Computed values

cubic Ag3VS4 (space group No. 215) was studied in r2SCAN+rVV10, where its ΔE(VB1–VB2) equals 0.00 eV.
monoclinic C2H4Li2N2O6S (space group No. 14) was studied in r2SCAN+rVV10, where its ΔE(VB1–VB2) equals 0.00 eV.
Within r2SCAN+rVV10, monoclinic Cs2SnBr4Cl2 (space group No. 12) is found to have a ΔE(VB1–VB2) of 0.12 eV.
Within r2SCAN+rVV10, monoclinic C2H6Zn (space group No. 14) is found to have a ΔE(VB1–VB2) of 0.00 eV.
monoclinic Na3BiMg2O6 (space group No. 12) was studied in r2SCAN, where its ΔE(VB1–VB2) equals 0.00 eV.
Within r2SCAN+rVV10, trigonal Rb2AgRhBr6 (space group No. 164) is found to have a ΔE(VB1–VB2) of 0.00 eV.
Within r2SCAN+rVV10, triclinic C9H6Br2Cl2N4O2 (space group No. 2) is found to have a ΔE(VB1–VB2) of 0.01 eV.
trigonal BaPb2Br6 (space group No. 162) was studied in r2SCAN+rVV10, where its ΔE(VB1–VB2) equals 0.19 eV.
Within r2SCAN+rVV10, AgIn2SbTe2 (space group Cmc21) is found to have a ΔE(VB1–VB2) of 0.12 eV.
Within r2SCAN+rVV10, hexagonal RbZnP (space group No. 187) is found to have a ΔE(VB1–VB2) of 0.00 eV.
Within r2SCAN+rVV10, orthorhombic Cs2KAlSb2 (space group No. 72) is found to have a ΔE(VB1–VB2) of 0.12 eV.
Within r2SCAN, monoclinic AgScW2O8 (space group No. 15) is found to have a ΔE(VB1–VB2) of 0.00 eV.
Within r2SCAN+rVV10, triclinic CsHg2InBr4 (space group No. 1) is found to have a ΔE(VB1–VB2) of 0.75 eV.
C14H6Cl2F4N6 (space group P21/c) was studied in r2SCAN+rVV10, where its ΔE(VB1–VB2) equals 0.00 eV.
Within r2SCAN, monoclinic V2WO8 (space group No. 8) is found to have a ΔE(VB1–VB2) of 0.01 eV.
Within r2SCAN, cubic Sc2WH6 (space group No. 225) is found to have a ΔE(VB1–VB2) of 0.00 eV.
Ra3SeO6 (space group R-3) was studied in r2SCAN, where its ΔE(VB1–VB2) equals 0.00 eV.
Within r2SCAN+rVV10, tetragonal Cs2(N3)Br (space group No. 127) is found to have a ΔE(VB1–VB2) of 0.16 eV.
Within r2SCAN+rVV10, C15H18ClNO2 (space group P-1) is found to have a ΔE(VB1–VB2) of 0.00 eV.
Within r2SCAN, tetragonal Zr2Ni2InBi (space group No. 122) is found to have a ΔE(VB1–VB2) of 0.00 eV.
orthorhombic Ag2SiS3 (space group No. 36) was studied in r2SCAN, where its ΔE(VB1–VB2) equals 0.17 eV.
Within r2SCAN+rVV10, orthorhombic BaSc2Te4 (space group No. 62) is found to have a ΔE(VB1–VB2) of 0.10 eV.
Within r2SCAN+rVV10, FrBCl4 (space group Pmn21) is found to have a ΔE(VB1–VB2) of 0.00 eV.
monoclinic C4H10SeSn (space group No. 14) was studied in r2SCAN+rVV10, where its ΔE(VB1–VB2) equals 0.00 eV.